With r2SCAN shifted to the HSE06 gap, we obtain for HgGa2O4 (Fd-3m) a long-wavelength refractive index of 2.11, a clamped-ion dielectric permittivity ε(∞) of 4.46, a refractive index at a wavelength of 589 nm of 2.30, a direct absorption onset at α = 1 μm⁻¹ of 2.21 eV, a theoretical excess of the optical onset over the energy gap of 0.03 eV and a direct absorption onset at α = 10 μm⁻¹ of 3.22 eV. With DFT (r2SCAN), we obtain for Fe2PtCu (Cmmm) a saturation magnetisation μ_0M_s of 1.44 T and a DOS spin polarization at E_F of -46 %. Calculations on CaCrF5 (P2_1/c) with r2SCAN+U shifted to the HSE06 gap yield a principal refractive index at 589 nm (axis inclined 3° to c) of 1.48, a refractive index nearly perpendicular to (100) at a wavelength of 589 nm of 1.50 and a real part of the refractive index for E ∥ b at 589 nm of 1.50. With DFT (r2SCAN), we obtain for Cs3KCr2O8 (P-3m1) a conduction-band density-of-states effective mass of 8.6 m_e, an effective density of states in the conduction band at 300 K of 6.4e+20 per cm³, an energy separation between the two lowest conduction bands of 0.03 eV, a valence-band hole effective mass of 7.9 m_e, a m_dh* of 10 m_e and a hole effective density of states (Nv) at 300 K of 7.9e+20 per cm³. With DFT (r2SCAN), we obtain for Y6NiCu2 (Immm) a cell volume per atom of 25 Å³/atom. With DFT (r2SCAN), we obtain for Y2Mn2Ge2C (C2/m) a bulk modulus B of 95 GPa. Calculations on SrMg6Si2 (P4/mmm) with DFT (r2SCAN) yield a CIE 1976 lightness of 86, a color coordinate a* of -3, a CIELAB b* of 1 and a C* (CIELAB color) of 3. With DFT (r2SCAN), we obtain for CdTa(BF4)F6 (P21/c) an electron mass parallel to the b-axis of 23 m_e and an electron effective mass at 5° from [101] of 41 m_e.